DFT results

According to GGA-PBEsol, the (001) face of ZnHf2C (space group Cmcm) (8.9 Å thick film) has a density of states within about 0.2 eV of the Fermi level of 0.538 states/eV per atom.
According to r²SCAN, V_Co^{0} in Ni3Co3ZrGe6 (space group P31m) (39-atom host supercell, chemical potentials taken from the elemental phases) has a formation energy of 0.6 eV.
At the PET-OMat-S+D3(BJ) (machine-learned potential) level, P_Se in Pt2TiS5Se (space group P3m1) (substituted fraction x = 1/4) shows a substitution energy of 1.4 eV.
According to PBEsol+D3(BJ), S_Cl (site 1 of 3) in AlCsCl4 (space group Pnma) (substituted fraction x = 1/32) (remark: doubtful: it includes the strain energy of another functional's geometry) has a substitution energy of 3.0 eV.
According to HSE06, Ti2WHfO8 (space group P-4m2) has a density of states within about 0.4 eV of the Fermi level of 0.151 states/eV per atom.
At the HSE06 level, the (10-10) surface of TaMoAs2 (space group P-3m1) (11.5 Å film) shows a density of states within about 0.2 eV of the Fermi level of 0.384 states/eV per atom.
At the r²SCAN+SOC level, W2TaB4 (space group Immm) shows a density of states within about 0.4 eV of the Fermi level of 0.306 states/eV per atom.
According to HSE06, the (010) face of AuPtCa2 (space group Amm2) (5.8 Å thick film) (remark: doubtful: it includes the strain energy of another functional's geometry) has a surface energy of 0.9 J/m².
At the r²SCAN+rVV10 level, V_Fe^{0} in melilite-type FeBa2Ge2O7 (48 atoms per supercell) shows a calculated widest gap near the Fermi level of 1.717 eV and a calculated gap between filled and empty levels of 0.020 eV.
According to SG4, SiSb4Te7 (space group P-3m1) has a calculated gap between filled and empty levels of 0.099 eV.
According to r²SCAN, Se_i^{0} in MnCs2Se2 (space group Ibam) (30 atoms per supercell) (remark: not the ground state) has a net spin moment of the cell of 30 μB and a largest spin moment on one atom of 4.436 μB.
According to WC, V_O^{0} (2-fold site) in a sheet of Mo2HfO8 (33 atoms per supercell) has an ionization energy of 6.4 eV.
At the r²SCAN+rVV10 level, Ta_Y in ZnIr2Y3Mg3 (space group P31m) (substituted fraction x = 1/9) (remark: doubtful: it includes the strain energy of another functional's geometry) shows a substitution energy of 1.7 eV.
At the HSE06 level, HfMg2O4 (space group Fd-3m) shows a calculated widest gap near the Fermi level of 6.135 eV and a calculated gap between filled and empty levels of 6.135 eV.
At the WC level, MoCaO4 (space group P4/nbm) (remark: doubtful) shows a hole mass (harmonic mean over directions) of 1.996 m_e.
According to HISS, the (110) face of AlAgO2 (space group I-42d) (5.2 Å thick film) has a calculated smallest direct gap of 3.759 eV.
At the HSE03 level, Rh2Ca2SiGeN2 (space group P2_1/m) shows a density of states within about 0.4 eV of the Fermi level of 0.157 states/eV per atom.
According to mBEEF, the (100) face of PdRuO4 (space group Cmmm) (9.5 Å thick film) has a work function of 6.8 eV.
At the HSE06 level, the (010) face of VAg2BaS4 (space group I222) (10.5 Å thick film) shows a spin polarisation near the Fermi level of 99.99 %.
At the HSEsol level, the (110) face of Zn3CoTi4 (space group P4/mmm) (6.4 Å thick film) (remark: doubtful) shows a work function of 4.1 eV.
According to r²SCAN, the (100) face of Sc2La2Ge2N (space group I4/mmm) (6.5 Å thick film) has a mean distance to the nearest neighbour of 2.518 Å, a distance between the film's outermost nuclei of 4.440 Å and a shortest distance between two atoms of 2.154 Å.
According to LDA, Sn2Rh2Sr (space group I4/mmm) has a calculated band gap of 0.0 eV.
At the vdW-DF3-opt1 level, Al3Ir2La2 (space group C2/m) shows a density of states within about 0.4 eV of the Fermi level of 0.611 states/eV per atom.
According to GGA-PBEsol, P_O in AuLi5O4 (space group C2/m) (substituted fraction x = 1/16) has a net spin moment of the cell of 1 μB and a largest spin moment on one atom of 0.372 μB.